Simulation summary

F6InNaTi (P312, #149), neutral F vacancy, 27-atom simulation cell by DFT-PBEsol -> total spin moment per cell 1 μB, largest single-site spin moment (m_max) 0.401 μB